First-principles data

## N-for-O substitution in amorphous In-Ga oxide with 1 In to every 2 Ga, on a fourfold-coordinated O site with Ga neighbors at 1.88, 1.94, 2.03 and 2.07 Å in the defect-free host
DD-PBE0 results
remark: a learned potential made the glass; not checked against measurements, and a related check on crystals missed; a single hole may be bound too weakly; one site in one model
effective correlation energy U: -0.45 eV

## InGaZnO4 in a low-density amorphous state at 4.75 g/cm³, O atom (neighbours Zn at 1.83 Å (which has 3 O), Ga at 1.88 Å (4 O), In at 2.08 Å (4 O); 3.21 Å from the defect) at an O vacancy (charge +2; the missing O was bonded to 2 In and 1 Zn; nearest metals Zn at 2.4 Å, Zn at 2.8 Å, In at 2.9 Å, Ga at 3.9 Å and Zn at 4.0 Å), 1 eV broadening, energies calibrated against the measured ZnO peak
r²SCAN with half a core hole results
remark: such values missed their lab check; a learned potential made the glass; includes a lasting rearrangement of the glass
onset energy of the oxygen K-edge NEXAFS spectrum at the 0.25 Mb level: 531.78 eV
normalized first moment of the O K-edge XAS spectrum over 528–548 eV: 539.12 eV
energy of the 1st of 4 peaks in the oxygen K-edge X-ray absorption spectrum: 533.2 eV
energy of the 2nd of 4 maxima in the oxygen K-edge X-ray absorption spectrum: 537.5 eV
O K-edge photoabsorption peak location (no. 3 of 4): 542.6 eV
X-ray absorption peak energy Ep (O K edge, 4th of 4 peaks): 546.3 eV

## Co (0001), bare, reaction MoO2Cl2 → MoOCl2* + O* at a full inhibitor layer of (dimethylamino)trimethylsilane (bound by SiMe3(NMe2) → SiC5H14N* + ½ H2; 2.0 per nm²), surface cell area 1.47 nm²
r²SCAN+rVV10 results
remark: its electronic state is in doubt
transition-state Bader charge of the reacting Mo atom: 1.59 e
transition-state Bader charge of the reacting O atom: -1.04 e

## bare (111)-oriented rhodium surface, surface Rh atom (bonded to 9 Rh, and to Cl of the adsorbate; level with the adsorbate-free surface's top heavy atom; one of 3 alike) beside reacted ClF3 (split into Cl (on Rh) and 3 × F (on Rh)), 1.01 nm⁻² coverage
RPBE ΔSCF on r²SCAN+rVV10 geometries results
remark: its lab check passed, but had no case like this; other products may be lower
rhodium 3d5/2 electron binding energy below the Fermi level after calibration against a single experimental peak: 306.85 eV
binding energy offset of the rhodium 3d5/2 photoemission peak from the substrate's own peak: -0.37 eV

## hcp Ru(0001) / 4 atomic planes of fcc Ir(111) / hcp Ru(0001) junction, stack given from the bottom up, maximum strain 0.4%, parallel close-packed rows
DFT (PBEsol) results
remark: the same calculation in r2SCAN missed its lab check; an idealized interface
work of adhesion Wad at the Ir/upper Ru interface: 5.83 J m⁻²

## W (110), bare, reaction Mo(PhEt)2 → C16H19Mo* + H* (by C-H scission; Mo(PhEt)2 = bis(ethylbenzene)molybdenum) at a full inhibitor layer of (dimethylamino)trimethylsilane (bound by SiMe3(NMe2) → SiC5H14N* + ½ H2; 2.0 per nm²), less one molecule per cell,, surface cell area 1.48 nm²
r²SCAN+rVV10 results
transition-state Bader charge of the reacting C atom: -0.42 e
transition-state Bader charge of the reacting H atom: -0.21 e

## amorphous Al2O3 with 7.2 OH groups/nm², O atom (in CH2O; bonded to C, and to Al of the surface) of reacted HCHO (turned into CH3O2 (with OH from the slab, on Al)), 0.90 nm⁻² coverage
HSE06 ΔSCF on r²SCAN+rVV10 geometries results
remark: not checked against measurements; one small patch, and a learned potential made the glass; the surface is metastable, as it has a lower form; other products may be lower
O 1s BE shift (reference: O attached to C in HCHO vapor): -3.11 eV

## initially bare Cu(100), after adsorbing 15.8 O per nm², reaction O(g) → O(surface), 1.01 nm² cell
rev-vdW-DF2//r²SCAN+rVV10 results
remark: r2SCAN+rVV10 missed its lab check; a rebuilt layer, which a real surface needn't reach; r2SCAN+rVV10's magnetism here may be an artefact
mean ΔE_rxn from zero up to this coverage: -4.51 eV

## monoclinic HfO2, substitutional rhenium on the hafnium site
DD-RSH-CAM results
closest rhenium–oxygen distance, charge state 0: 1.94 Å
rhenium displacement from the lattice site in the 0 charge state: 0.24 Å
closest rhenium–oxygen distance, charge state -1: 2.00 Å
rhenium displacement from the lattice site in the -1 charge state: 0.22 Å
closest rhenium–oxygen distance, charge state -3: 2.07 Å
rhenium displacement from the lattice site in the -3 charge state: 0.67 Å

## tetragonal TiGeSb (P4/nmm), r2SCAN-relaxed structure
DFT (PBEsol) results
(ρ₀λ)_a, constant mean free path: 12.7 ×10⁻¹⁶ Ω m²
product of bulk resistivity and electron mean free path for current along c, with constant mean free path: 47.8 ×10⁻¹⁶ Ω m²
ρ·λ (constant-MFP model, with ρ taken as 3/Tr σ): 16.9 ×10⁻¹⁶ Ω m²

## Pt2Al (Pmma), r2SCAN structure, axes b < c < a
r²SCAN + Boltzmann transport with a constant relaxation time results
remark: this method missed its lab check on Hall coefficients for a constant mean free path; the mean Hall coefficient's sign depends on the scattering that is assumed
295 K ordinary Hall coeff. (low field, B along a, − for electrons, + for holes): -14.3 ×10⁻¹⁰ m³/C
ordinary RH (B ∥ b, B → 0, 295 K): -12.1 ×10⁻¹⁰ m³/C
weak-field ordinary Hall constant at 295 K for a c-axis field (positive if hole-like): 2.77 ×10⁻¹⁰ m³/C
directionally averaged low-field Hall coefficient R0 at T = 295 K: -7.86 ×10⁻¹⁰ m³/C

## regular Si-O bond near the interface of SiO2 on the polar faces of GaN, 1.3 Å into the amorphous SiO2 from interface 1, the Ga face, (0001), of GaN against SiO2, total charge 0, reaction: among the atoms of Si-O + H2, a step that breaks Ga-O and H-H and forms Ga-H and O-H
HISS results
remark: one path at one site in one model; a more direct path may be much lower; not checked against measurements
energy at the top of the minimum-energy path relative to the unreacted neutral site and isolated H2: 2.73 eV